Computed values

With GGA-PBEsol, we obtain for a neutral N vacancy in CsNC in Amm2 (36-atom cell) (remark: doubtful) a largest spin moment on one atom of 2.370 μB. With PBE+D3(BJ), we obtain for ordered Al0.5In0.25Ga0.25Te0.25Se0.75 in Cm a density of 4.619 g/cm³, a mean distance to the nearest neighbour of 2.497 Å, a lattice constant a of 16.64 Å, a lattice constant b of 3.889 Å, a lattice constant c of 6.748 Å and a β of the conventional cell of 96.69 °. Calculations on the (100) surface of Sr2CuO2Br2 in I4/mmm (4.0 Å film) with DFT-LDA yield a work function of 5.35 eV. Calculations on ordered Sn0.5Ge0.5O2 (010) in Cmmm (13.1 Å film) with GGA-PBEsol yield a surface energy of 1.11 J/m2. With HSE06@PBE, we obtain for the (0001) surface of β-Si3N4 in P63/m (4.4 Å film) an electron affinity of 4.07 eV. As measured, Si3N4 (amorphous) has an electron affinity of 2 eV. Calculations on a Cl-for-S substitution (Cl_S) (next to 3 Ta) in ordered Nb0.5Ta0.5SSe in P3m1 (1 in 8) with PBE+D3(BJ) yield a lattice constant a of 3.361 Å, a lattice constant c of 12.37 Å, a mean distance from the doped site to its 3 nearest neighbours of 2.585 Å and a change in volume per atom of 0.573 %. With GGA-PBEsol, we obtain for RuNiGaAl intermetallic in P4mm a formation energy of -0.54 eV/atom. Calculations on a Ge-for-Si substitution (Ge_Si) (site 4 of 4) in SiO2 in P1 (1 in 8) with HSE06@PBE yield a calculated widest gap near the Fermi level of 7.009 eV and a calculated gap between filled and empty levels of 7.009 eV. In experiments on undoped SiO2 (quartz, P3121), the band gap is 9.0 eV (approximate).